DFT results

ordered InSe0.5S0.5 [P3m1]
functional: PBE+D3(BJ)
reciprocal of the direction-averaged inverse hole effective mass: 0.190 m0

GaScAl2O6 [R3]
functional: GGA-PBE
reciprocal of the direction-averaged inverse hole effective mass: 1.686 m0
mixing energy relative to GaAl3O6 and GaSc3O6 in the R3 structure: 34.74 meV atom⁻¹

ordered Al0.5Ga0.5P [Cm]
functional: GGA-PBEsol
reciprocal of the direction-averaged inverse hole effective mass: 0.272 m0

beryllium zinc oxide Be3ZnO4 [Amm2]
functional: GGA-PBEsol
reciprocal of the direction-averaged inverse hole effective mass: 1.317 m0
Hill shear modulus: 80.62 GPa
aggregate Young's modulus Y (VRH): 210.1 GPa

scandium palladium platinum antimonide Sc2PdPtSb2 [P-4m2]
functional: GGA-PBE
remark: doubtful: the gap is so narrow that the bands may be inverted
reciprocal of the direction-averaged inverse hole effective mass: 0.279 m0

Cd6Zn3HgSe2Te8 [C2]
functional: r²SCAN
reciprocal of the direction-averaged inverse hole effective mass: 0.195 m0
mixing energy relative to Cd3Hg2SeTe4 and Cd3Zn2SeTe4 in the I-4m2 structure: 0.332 meV atom⁻¹

MoSeTe [Cm], ultrathin sheet, 2-layer slab
functional: r2SCAN+rVV10
remark: doubtful
reciprocal of the direction-averaged inverse hole effective mass: 0.754 m0

Ba6SiGeO10 [I-42m]
functional: SCAN
remark: doubtful
reciprocal of the direction-averaged inverse hole effective mass: 1.185 m0

HgSbSeS2, sheet
functional: GGA-PBE
reciprocal of the direction-averaged inverse hole effective mass: 0.492 m0

scandium bismuth gallium oxide ScBiGa2O6 [R3]
functional: WC
reciprocal of the direction-averaged inverse hole effective mass: 2.007 m0

MgZn2Cd3O6 [P3m1]
functional: GGA-PBE
remark: doubtful: the gap is so narrow that the bands may be inverted
reciprocal of the direction-averaged inverse hole effective mass: 0.262 m0

Al4SiO8 [C2/m]
functional: LDA
reciprocal of the direction-averaged inverse hole effective mass: 7.369 m0

ordered Sn0.25Ge0.25Si0.5O2 [P1]
functional: PBE+D3(BJ)
remark: doubtful
reciprocal of the direction-averaged inverse hole effective mass: 3.514 m0

ordered WS1.5Se0.5 [Cm]
functional: PBE+D3(BJ)
reciprocal of the direction-averaged inverse hole effective mass: 0.670 m0

ordered Ba1.5Sr0.5CaMoO6 [P-4m2]
functional: TASK
remark: doubtful
reciprocal of the direction-averaged inverse hole effective mass: 1.537 m0

YScAl2N4 [Cmmm]
functional: GGA-PBEsol
reciprocal of the direction-averaged inverse hole effective mass: 0.269 m0

ordered Sn0.25Si0.75O2 [C2]
functional: BLYP
remark: doubtful
reciprocal of the direction-averaged inverse hole effective mass: 4.058 m0

Al6As5P [Cm]
functional: GGA-PBEsol
reciprocal of the direction-averaged inverse hole effective mass: 0.252 m0
mixing energy relative to AlP and AlAs in the F-43m structure: 2.538 meV atom⁻¹

ordered Sc0.8In0.2N [Immm]
functional: LDA
reciprocal of the direction-averaged inverse hole effective mass: 0.459 m0

KNaTaAsO6 [F-43m]
functional: GGA-PBE
remark: doubtful
reciprocal of the direction-averaged inverse hole effective mass: 1.453 m0

Cd2MgZn3O6 [P1]
functional: GGA-PBEsol
reciprocal of the direction-averaged inverse hole effective mass: 0.379 m0
mixing energy relative to CdZn2O3 and CdMg2O3 in the R3 structure: -1.494 meV atom⁻¹

ordered In0.5GaAl0.5O3 [Cm]
functional: WC
remark: doubtful
reciprocal of the direction-averaged inverse hole effective mass: 4.329 m0

3R-MoSe2, ultrathin sheet, 2-layer slab
functional: r2SCAN+D3(BJ)
reciprocal of the direction-averaged inverse hole effective mass: 1.351 m0

indium aluminum sulfide InAlS3 [R3c]
functional: GGA-PBEsol
reciprocal of the direction-averaged inverse hole effective mass: 0.650 m0